Rb₂SnGeSbBi (Cm, No. 8) was studied in DFT (PBEsol), where its bulk modulus equals 24 GPa.

Ba2GaTaO6 (P4/mmm) was studied in DFT (PBEsol), where its bulk modulus equals 163 GPa.

Hg3CdSeTe3 (Pmm2) was studied in PET-MAD-S 1.6+D3(BJ) (machine-learned potential), where its bulk modulus equals 43 GPa.

Mo5RuRhAl (Pmm2) was studied in DFT (PBEsol), where its bulk modulus equals 268 GPa.

Zr₂TiSi₆ (C222, No. 21) was studied in PET-OMat-S (machine-learned potential), where its bulk modulus equals 124 GPa.

Within HSE06 hybrid DFT, SrMgMnPt2 (I-4m2) (remark: not the ground state) is found to have a bulk modulus of 77 GPa.

Within HSE06 hybrid DFT, Y₂IrAuC (P4/mmm, No. 123) is found to have a bulk modulus of 130 GPa.

Within EAM (force field), Ni₇Al (I4/mmm, No. 139) is found to have a bulk modulus of 177 GPa.

Sc₂AsSe (Pmmn, No. 59) was studied in DFT (PBEsol), where its bulk modulus equals 90 GPa.

Within DFT (PBEsol), BaCaZn (P4/mmm) is found to have a bulk modulus of 20 GPa.

ZrW₂Si₂ (P4/mbm, No. 127) was studied in DFT (PBEsol), where its bulk modulus equals 207 GPa.

calcite-type CdCO₃ (at p = 6 GPa) was studied in DFT (PBEsol), where its bulk modulus equals 131 GPa. When CdCO3 (R-3c) at ambient pressure is measured, the bulk modulus is 97 GPa.